Simulation summary

RbS2Sc (space group P63/mmc)
functional: DD-RSH-CAM+SOC
computed energy band gap: 3.5 eV